DFT results

As measured, DyCuAl (P-62m) has a saturation moment per atom of 2.89 μB (Fe2P type, printed per rare-earth atom). DyCuAl (P6̄2m, #189) was studied in HSEsol, where its net moment equals 1.76 μB/atom.